Calculated properties

With DFT-PBEsol, we obtain for K₂AgAuS₂ (space group No. 187) an average volume per atom of 24.3 A^3/atom.
Calculations on PbSnTe₂ (space group No. 2) with rev-vdW-DF2 yield an average volume per atom of 33.0 A^3/atom.
With DFT-HSE06, we obtain for In₂GeSTe₂ (space group No. 156) a calculated bandgap energy of 0.00 eV.
Calculations on Co₄FePtNi₁₂ (space group No. 2) with DFT-PBEsol yield a magnetization M of 0.97 μB per atom.
Calculations on BaAu (space group No. 62) (under uniaxial strain of +1.5% in the [010] direction) with DFT-r2SCAN yield a near-Fermi-level density of states (DOS, window half-width ≈ 0.2 eV) of 0.629 states/eV per atom, a total energy per atom referenced to zero strain of 0.444 meV atom⁻¹ and a σ (uniaxial, tension positive) of 0.290 GPa.
Calculations on CuAgAl₂Te₄ (space group No. 1) with DFT-r2SCAN yield a conduction-band effective mass of 0.14 mₑ.
Calculations on VFeCoNi (space group Pmmm) (at 3 GPa) with vdW-DF-C09 (remark: doubtful: the cells may be in different spin or electronic states, so their differences needn't come from the stated change) yield a magnetization M of 0.43 μB per atom.
With DFT-HSE06, we obtain for Ti₇AlN₂ (space group No. 225) a ν_VRH of 0.381, a longitudinal wave velocity of the polycrystalline aggregate of 7.240 km s⁻¹, a speed of sound (shear waves, polycrystal) of 3.175 km s⁻¹ and a Debye temperature (elastic) of 443.0 K.